We ran PBEsol on V solute at the Σ19 (116)/[1-10] symmetrical tilt grain boundary of bcc Mo (Γ = 1/0.61 atoms/nm²) (remark: only its sign in r2SCAN was checked against measurements) and found that its Rice-Wang change in work of separation per solute atom, solute left in its as-cleaved position (negative if embrittling) is 0.54 eV. We ran r2SCAN on Co_Ni substitutional defect at the coincidence-site interface of NiAl(110) and cubic (3C) SiC(111) with Si termination (1 solute per 1.16 nm², 10:14 surface unit cell match, twist angle 10.9°, SiC strain 1.4% and -0.6%) (remark: this method missed its lab check; an idealized interface, with no sites tried inside the SiC; includes a transfer of charge that parted faces wouldn't have) and found that its Δ(2γ_int) per solute atom in the Rice-Wang model, solute on the SiC fracture surface (negative = embrittling) is 1.44 eV and its ΔW_sep/A, solute on the SiC fracture surface is 0.20 J m⁻².